1. CdCu<sub>2</sub>SSe<sub>3</sub>Sn (Cm): HSE calculated band-gap energy 0.8 eV